We ran transition-state theory on optB88-vdW//r2SCAN+rVV10 on the reaction HfCp(NMe2)3 → Hf(C5H5)(NMe2)2* + NMe2* (HfCp(NMe2)3 = (cyclopentadienyl)tris(dimethylamido)hafnium) at a full inhibitor layer of thiophene (bound by thiophene → C4H4S*; 2.7 per nm²) on W(110) (clean surface) (1.48 nm² cell, gas at 10 Pa) (remark: not checked against measurements; other bonds change too; with estimated vibrations) and found that its common logarithm of the forward reaction rate coefficient (per second, from the adsorbed state) at 250 °C is -3.5.

When the reaction O-H* + HfCl4 → O-HfCl3* + HCl at a full inhibitor layer of benzenethiol (bound by PhSH + OH* → C6H5S* + H2O; 4.2 per nm²) on amorphous HfO2 with 6.7 OH/nm² (1.19 nm² cell, gas at 10 Pa) is calculated with transition-state theory on rev-vdW-DF2//r2SCAN+rVV10 (remark: not checked against measurements; from a constrained structure, not a true saddle; one patch of a glass that a learned potential made; other bonds change too; with estimated vibrations), the common logarithm of the forward reaction rate coefficient (per second, from the adsorbed state) at 250 °C is -3.5.

When the reaction BuCHCH2 → C6H12(CH3)* (in which the surface's Si-C bond parts, with what it took from the surface in brackets; BuCHCH2 = 1-hexene) on methylated amorphous SiO2 (a model of SiOCH), with 2.8 Si-CH3 and 1.4 OH per nm² (1.45 nm² cell, gas at 10 Pa) is calculated with transition-state theory on optB88-vdW//r2SCAN+rVV10 (remark: r2SCAN+rVV10 missed its lab check on sticking probabilities; one patch of a glass that a learned potential made; the slab may have a lower form; with estimated vibrations), the common logarithm of the forward reaction rate coefficient (per second, from the adsorbed state) at 250 °C is -22.5.

We ran transition-state theory on ωB97M-V//r2SCAN+rVV10 on the reaction Ru(tmm)(CO)2* + H2 → Ru(tmm)(CO)(H2)* + CO on amorphous Si3N4 with 4.3 NH2 and 4.3 NH per nm², carrying the product of Ru(tmm)(CO)3 → Ru(tmm)(CO)2* + CO (1.16 nm² cell, gas at 10 Pa) (remark: not checked against measurements; a lower path may exist; its edge-sharing tetrahedra may be unusually reactive; one patch of a glass that a learned potential made; the slab has a lower form; with estimated vibrations) and found that its common logarithm of the forward reaction rate coefficient (per second, from the adsorbed state) at 250 °C is -7.8.

When the reaction C6H15O3Si* + H2 → Si(nPr)(OMe)3 + H* at a full inhibitor layer of trimethoxy(propyl)silane (bound by Si(nPr)(OMe)3 → SiC6H15O3* + ½ H2; 1.9 per nm²) on Ru(0001) (clean surface) (1.57 nm² cell, gas at 10 Pa) is calculated with transition-state theory on optB88-vdW//r2SCAN+rVV10 (remark: r2SCAN+rVV10 missed its lab check on layers' densities and losses; a barrierless path may exist; a higher saddle may lie on the way; the adsorbed molecule has a nearly broken bond; the reference surface relaxed to a lower form), the common logarithm of the forward reaction rate coefficient (per second, from the adsorbed state) at 250 °C is 12.7.

When the reaction [C5H7O2]* + Mo(PhEt)2 → [C5H7O2]Mo(PhEt)* + PhEt (Mo(PhEt)2 = bis(ethylbenzene)molybdenum) at a full inhibitor layer of acetylacetone (enol) (bound by Hacac → C5H7O2* + ½ H2; 3.4 per nm²), less one molecule per cell, on clean TiN(100) (1.78 nm² cell, gas at 10 Pa) is calculated with transition-state theory on optB88-vdW//r2SCAN+rVV10 (remark: not checked against measurements; from a constrained structure, not a true saddle; its electronic state is in doubt; with estimated vibrations), the common logarithm of the forward reaction rate coefficient (per second, from the adsorbed state) at 250 °C is -15.1.

We ran transition-state theory on HSE06-D3(BJ)//r2SCAN+rVV10 on the reaction WF6 → WF5* + F* at a full inhibitor layer of acetic acid (bound by AcOH + OH* → C2H3O2* + H2O; 5.4 per nm²) on amorphous Al2O3 with 7.2 OH per nm² (1.11 nm² cell, gas at 10 Pa) (remark: not checked against measurements; from a constrained structure, not a true saddle; one patch of a glass that a learned potential made; the reference layer relaxed to a lower form; the slab has a lower form; with estimated vibrations) and found that its common logarithm of the forward reaction rate coefficient (per second, from the adsorbed state) at 400 °C is -1.9.

When the reaction MoO2Cl2 → MoO2Cl* + Cl* at a full inhibitor layer of 1-hexyne (bound by BuCCH → C6H9* + ½ H2; 5.9 per nm²), less one molecule per cell, on Mo(110) (clean surface) (1.54 nm² cell, gas at 10 Pa) is calculated with transition-state theory on optB88-vdW//r2SCAN+rVV10 (remark: not checked against measurements; from a constrained structure, not a true saddle; the rate leaves out the wait in a deeper state, so may be far too fast; the top may be a constrained point on the way into the layer; with estimated vibrations), the common logarithm of the forward reaction rate coefficient (per second, from the adsorbed state) at 400 °C is 8.1.

We ran transition-state theory on rev-vdW-DF2//r2SCAN+rVV10 on the reaction O-[C6H11]* + HfCl4 → O-HfCl3* + [C6H11]Cl at a full inhibitor layer of 3-hexyne (bound by hexyne + H* → C6H11*; 2.7 per nm²) on amorphous TiO2 with 4.1 OH/nm² (1.46 nm² cell, gas at 10 Pa) (remark: not checked against measurements; an unconfirmed saddle; one patch of a glass that a learned potential made; with estimated vibrations) and found that its common logarithm of the forward reaction rate coefficient (per second, from the adsorbed state) at 250 °C is -6.3.